Crystal & Space group & System & Theory & Remark & Result & experimental value \\
\hline
layered Li2MnO3 & C2/m & +1.6% uniaxial strain along [010] & PBE+U & doubtful & m$_h$* (harmonic average over directions) 1.996 m₀ & - \\
YInN$_2$ & I4$_1$/amd & - & WC & - & m$_h$* (harmonic average over directions) 0.639 m₀ & - \\
TeSnO$_4$ & Cmmm & - & GGA-PBEsol & - & m$_h$* (harmonic average over directions) 0.604 m₀; arithmetic mean of the Voigt and Reuss shear moduli 65.94 GPa; Young's modulus (Voigt–Reuss–Hill average) 175.3 GPa & - \\
B$_4$N$_3$P & Cm & -1.5% isotropic strain within the (001) plane & GGA-PBE & - & m$_h$* (harmonic average over directions) 0.342 m₀; strain energy 6.943 meV per atom; average of the two in-plane principal stresses (tension taken as positive) -10.27 GPa & - \\
rhombohedral BiAlO3 & R3c & -2.25% biaxial strain in the (0001) plane, other dimensions held & DFT-LDA & - & m$_h$* (harmonic average over directions) 1.844 m₀ & - \\
ordered MoTe$_{1.75}$S$_{0.25}$ & Cm & - & DFT-LDA & - & m$_h$* (harmonic average over directions) 3.009 m₀ & - \\
Al4PAs2Sb & Cm & - & GGA-PBE & - & m$_h$* (harmonic average over directions) 0.247 m₀ & - \\
HfSi$_5$N$_8$ & Pm & lattice parameters set to GeSi$_5$N$_8$ values & GFN1-xTB (tight binding) & - & m$_h$* (harmonic average over directions) 2.472 m₀ & - \\
CaPbF$_4$ & P4/nmm & - & rev-vdW-DF2 & - & m$_h$* (harmonic average over directions) 2.804 m₀ & - \\
lonsdaleite (C) & P6$_3$/mmc & +2% isotropic strain within the (0001) plane & GGA-PBEsol & - & m$_h$* (harmonic average over directions) 0.454 m₀; average of the two in-plane principal stresses (tension taken as positive) 24.25 GPa & unstrained C (diamond, Fd-3m): hole mass = 1.1 m_e (300 K) \\
ordered In$_{0.25}$Ga$_{0.75}$Te$_{0.375}$Se$_{0.625}$ & P3m1 & at 0.5 GPa & vdW-DF-cx & doubtful: the gap is so narrow that the bands may be inverted & m$_h$* (harmonic average over directions) 0.096 m₀ & - \\
TiSiO$_4$ & P2 & - & r²SCAN & doubtful & m$_h$* (harmonic average over directions) 2.092 m₀ & - \\
LiAlHf$_2$O$_6$ & Pmm2 & - & LAK & doubtful & m$_h$* (harmonic average over directions) 1.919 m₀ & - \\
CaZnO2 & P-4m2 & - & PBE+D3(BJ) & - & m$_h$* (harmonic average over directions) 1.885 m₀ & - \\
YAlO3 & R32 & - & GGA-PBE & doubtful & m$_h$* (harmonic average over directions) 1.708 m₀ & - \\
ordered BaSi$_{0.5}$Ge$_{0.5}$F$_6$ & C2/m & - & GGA-PBEsol & - & m$_h$* (harmonic average over directions) 3.457 m₀ & - \\